Calculated properties

We ran GW (G0W0@PBE) on sodium chloride and found that its theoretical band gap is 8.0 eV. Experiment gives it a band gap of 8.75 eV. We ran r²SCAN on a (110) film of MgNbCo2 (about 9 Å thick, with Ni for the outermost Co) and found that its theoretical band gap is 0.0 eV. We ran r²SCAN on the (0 0 1) facet of YbNiGa (Pnma) (7.3 Å thick film) and found that its theoretical band gap is 0.0 eV. When a (001) film of Au2Ag8Zn (about 12 Å thick (on the ordered crystal's own axes)) is calculated with HSEsol, the theoretical band gap is 0.0 eV. When the (1 1 0) facet of Sc2RuZn2 (I4/mmm) (9.1 Å thick film) is calculated with r²SCAN, the theoretical band gap is 0.0 eV. We ran HSE12s on CrMnSb2O8 (Cmmm) (remark: not the ground state) and found that its theoretical band gap is 2.9 eV. We ran AM05 on W6Mo (Fmmm) and found that its theoretical band gap is 0.0 eV. We ran HISS on the (110) surface of Ba5AgZn4 (P4/mmm) (11.3 Å film) and found that its theoretical band gap is 0.0 eV. When MgInAl (P4/nmm) is calculated with HSE, the theoretical band gap is 0.0 eV. We ran r²SCAN on the (010) surface of MgGa (Cmcm) (9.8 Å film) and found that its theoretical band gap is 0.0 eV. We ran DD-PBE0 on Tl3ClBr2 (P-3m1) and found that its theoretical band gap is 3.6 eV. We ran HSE12 on Ag2HgGeSOTe2 (P1) and found that its theoretical band gap is 0.6 eV. When a (10-10)-oriented film of Ca2MgRh3 (roughly 10 angstroms thick, using the ordered phase's crystallographic axes) is calculated with r²SCAN, the theoretical band gap is 0.0 eV. When the (001) surface of InTaO4 (C2/m) (13.2 Å film) is calculated with vdW-DF-cx, the theoretical band gap is 2.4 eV. When TaWS4 (Pmma) is calculated with optPBE-vdW, the theoretical band gap is 0.0 eV. We ran r²SCAN on FrAlPo2 (C2/c) and found that its theoretical band gap is 1.9 eV. When a 2D sheet of TiSnSe4 (P2/c) (1-layer slab) is calculated with MGGAC, the theoretical band gap is 0.9 eV. When Cr3N2 (R-3c) is calculated with HSE, the theoretical band gap is 0.0 eV. We ran v2-sregTM on the (0 1 0) facet of SrZn2Sn2 (P21/m) (9.0 Å thick film) and found that its theoretical band gap is 0.0 eV. When Ta2W2Mo (R-3m) is calculated with HSE, the theoretical band gap is 0.0 eV. We ran HSE06+D3(BJ) on VMoNbS6 (Cm) (remark: doubtful) and found that its theoretical band gap is 0.2 eV. We ran mTASK on lanthanum gallate (Imma) and found that its theoretical band gap is 5.2 eV. In experiments on LaGaO3 (orthorhombic perovskite, Pnma), the band gap is 4.4 eV. When Sc2NiPtPd2ZnCd (I212121) is calculated with GGA-PBEsol, the theoretical band gap is 0.0 eV. When RuRhAl2 (Fm-3m) is calculated with HSEsol, the theoretical band gap is 0.0 eV. We ran HSE on W2AlInO8 (Cm) and found that its theoretical band gap is 2.0 eV. We ran r²SCAN on the (10-10) surface of YCoGa (P-62m) (11.9 Å film) and found that its theoretical band gap is 0.0 eV. When LaBiO3 (R-3) is calculated with vdW-DF-cx, the theoretical band gap is 2.2 eV. We ran HISS on a 2D sheet of nickel(II) chloride (P63mc) (3L) and found that its theoretical band gap is 5.1 eV. Measurements on bulk NiCl2 (R-3m) find a band gap of 4.7 eV. When CrNiMo2B2 (Pnc2) is calculated with HISS, the theoretical band gap is 0.0 eV. We ran HSE on Ba4SnSi2Ge9 (Cm) and found that its theoretical band gap is 0.0 eV. When the (11-20) surface of PtNiF2 (R-3m) (8.4 Å film) is calculated with HSE, the theoretical band gap is 0.0 eV. When the (1 1 0) facet of Pd4Cu5 (I4/mmm) (22.6 Å thick film) is calculated with vdW-DF2, the theoretical band gap is 0.0 eV.